DFT results

* Pt3S4 (space group Pm-3n): r2SCAN crystal density 8.591 g/cm3, mean distance to the closest neighbouring atom 2.301 Å, lattice parameter along the a axis 6.509 Å, mean interatomic distance between sulfur and its 3 nearest neighbouring atoms 2.301 Å